When the second intermediate in the aqueous cleavage of the Si-C bond of SiF3-CH2SiH3 (a cluster model of SiC or SiCO) by F⁻ (3 further explicit waters, etchant at 1 mol/L, associative path; at this point: adduct) is calculated with ωB97M-V/SMD//B3LYP-D4, the Wiberg bond index of the Si–C bond to the leaving group is 0.69, the q_IAO(central Si) is 1.90 e, the net atomic charge of the leaving C from IAO population analysis is -1.11 e and the new-bond Si–O Wiberg index is 0.33.
When the gas-phase dissociative ionization e⁻ + SnMe3(CH2Ph) → SnMe2(CH2Ph)⁺ + CH3 + 2 e⁻ is calculated with PBE0-D3(BJ)//ωB97X-D3(BJ) (remark: not checked against measurements), the Eth (thermochemical, 0 K) is 8.87 eV.
We ran DLPNO-CCSD(T)/CBS//B3LYP-D4 plus ωB97M-V/SMD solvation on the aqueous cleavage of the Si-N bond of SiF3-NHSiH3 (a cluster model of silicon nitride) by HF with HCl (3 further explicit waters, etchant at 1 mol/L, its parts already together, associative path) (remark: this method missed its lab check; ωB97M-V's Si-N barriers are far below those from measured etch rates) and found that its free energy of activation ΔG_act (25 °C, max. rise from reactants or any prior minimum) is 61.4 kJ mol⁻¹ and its log₁₀(k_TST/s⁻¹) per bond (25 °C, [preassociated etchant] = 1 M) is 2.0.
We ran r²SCAN on dirhodium phosphide (Fm3̄m) and found that its lattice parameter along the a axis is 5.507 Å. Measurements on it find a = 5.502 Å (anti-fluorite, 298 K).